DFT results

With r²SCAN, we obtain for an H atom (neighbours Zn at 1.85 Å (which has 3 O), In at 1.86 Å (4 O); nearest O at 2.73 and 2.97 Å) at an O vacancy holding one H (charge +1; as H on metal; the missing O was bonded to 1 In and 2 Zn; nearest metals In at 1.9 Å, Zn at 2.2 Å, Zn at 2.3 Å, Zn at 3.3 Å and In at 4.1 Å) in amorphous InGaZnO4 of low density (5.24 g/cm³) (remark: such values missed their lab check, which had only other elements; a learned potential made the glass; includes a lasting rearrangement of the glass) a quadrupole coupling C_Q of ²H of 0.059 MHz and a field-gradient asymmetry η of 0.12.